DFT results

Calculations on a neutral Co-on-Lu antisite in LuCoMnSi2 (space group I-4m2) (25-atom cell) with PBE (remark: doubtful) yield a density of states within about 0.4 eV of the Fermi energy of 0.755 states/eV per atom, a spin polarization around the Fermi energy of -24.41 %, a total magnetic moment per cell of 10.16 μ_B and a highest spin moment of any atom of 2.100 μ_B.